DFT results

## a 2-atom In cluster on bare NiAl(110), lowest flat-lying form
r²SCAN+rVV10 results
closest In···In contact within the cluster: 3.34 Å
d_min(Ni_surf): 2.70 Å
Q_Bader of the cluster: 0.48 e
cluster net spin magnetic moment from Hirshfeld analysis: 0.0 μB
binding energy of the cluster to the surface, relative to the free cluster in the same frozen geometry (positive if bound): 4.50 eV

## a 2-atom In cluster on bare wurtzite ZnO(10-10), lowest flat-lying form
r²SCAN+rVV10 results
closest In···In contact within the cluster: 2.92 Å
d_min(O_surf): 2.28 Å
Q_Bader of the cluster: 0.81 e
cluster net spin magnetic moment from Hirshfeld analysis: 0.0 μB
binding energy of the cluster to the surface, relative to the free cluster in the same frozen geometry (positive if bound): 3.09 eV